First-principles data

tetragonal ordered Mg₀.₂₅Zn₀.₇₅Cu in P4/mmm, No. 123, neutral Cu monovacancy (VCu), supercell size: 32 atoms; r2SCAN; electronic DOS in a window of about ±0.4 eV centered on the Fermi energy 0.253 states/eV per atom
orthorhombic RuW₂HfO₈ in Cmm2, No. 35, N atom occupying an O lattice site (NO) (site 1 of 4), 1 out of 16; r2SCAN; electronic DOS in a window of about ±0.4 eV centered on the Fermi energy 0.293 states/eV per atom